DFT results

The (100) face of Al2PdPt8 in C2/m, #12 (d_slab = 13.3 Å) was studied in optB88-vdW (remark: doubtful: it includes the strain energy of another functional's geometry), where its E_surf equals 2.1 J/m2.
Within DFT (PBEsol), the (110) face of RuBa2NaO6 in Fm-3m, #225 (d_slab = 5.8 Å) is found to have an E_surf of 0.6 J/m2.
The (001) face of Zr6N2O in Pnnm, #58 (d_slab = 14.6 Å) was studied in HISS (remark: doubtful: it includes the strain energy of another functional's geometry), where its E_surf equals 2.3 J/m2.
Within mBEEF, the (001) surface of Hf2Sn in I4/mmm (19.2 Å film) is found to have an E_surf of 2.7 J/m2.
The (100) face of Na2KP in Pmmn, #59 (d_slab = 14.7 Å) was studied in DFT (PBEsol), where its E_surf equals 0.5 J/m2.
The (100) surface of Sc5In2Al in I4/mmm (4.5 Å film) was studied in r2SCAN meta-GGA, where its E_surf equals 1.1 J/m2.
Within DFT (PBEsol), the (001) face of K2TeBr4I2 in C2/m, #12 (d_slab = 12.9 Å) is found to have an E_surf of 0.1 J/m2.
Within DFT-LDA, the (100) face of Cu2Y2O5 in C2/m, #12 (d_slab = 11.5 Å) (remark: doubtful: it includes the strain energy of another functional's geometry) is found to have an E_surf of 0.9 J/m2.
The (100) face of CuCsSe in Cmcm, #63 (d_slab = 8.2 Å) was studied in DFT-LDA (remark: doubtful: it includes the strain energy of another functional's geometry), where its E_surf equals 0.4 J/m2.
Within DFT (PBEsol), the (001) face of Zn2Cu2Au2Pd in C2/m, #12 (d_slab = 18.8 Å) is found to have an E_surf of 1.5 J/m2.
The (0001) face of TiGe2 in P6_222, #180 (d_slab = 11.3 Å) was studied in GAM (remark: doubtful: it includes the strain energy of another functional's geometry), where its E_surf equals 1.7 J/m2.
The (110) surface of Hf4ZrC5 in I4/m (15.5 Å film) was studied in PET-OMat-S (machine-learned potential), where its E_surf equals 2.6 J/m2.
The (101) surface of Mg2Rh2Zn in P4/mbm (13.2 Å film) was studied in HSE06 hybrid DFT (remark: doubtful: it includes the strain energy of another functional's geometry), where its E_surf equals 1.7 J/m2.
The (010) surface of Cu2ZnGeS2Se2 in Pmn21 (13.2 Å film) was studied in DFT (PBEsol), where its E_surf equals 0.2 J/m2.
Within r²SCAN+rVV10, the (100) face of tetragonal Heusler Rh2MnSb (d_slab = 4.1 Å) (remark: doubtful: it includes the strain energy of another functional's geometry) is found to have an E_surf of 1.7 J/m2.
Within HSE06 hybrid DFT, the (10-10) face of NbTa2P3 in R32, #155 (d_slab = 6.6 Å) (remark: doubtful: it includes the strain energy of another functional's geometry) is found to have an E_surf of 2.7 J/m2.